Within r²SCAN on r²SCAN+rVV10 geometries, a Hf atom (in Cl2HHfO; bonded to O and 2 Cl, and to 2 O of the surface) of the adsorbed product of the step O-HfCl3* + H2O → O-HfCl2(OH)* + HCl (earlier: HfCl4 binds at O-H and loses Cl as HCl) on a-HfO2 (6.7 OH/nm²) (surface coverage 0.84 nm⁻²) (remark: one small patch, and a learned potential made the glass; the product may have lower forms) is found to have a Bader effective charge of hafnium in the ground state of 2.49 e, a Bader atomic charge q(Hf) in the core-hole final state, hole charge counted of 2.59 e and a change in adsorbate Bader electron population from the ground state to the core-hole state (overestimates electron transfer) of 0.43.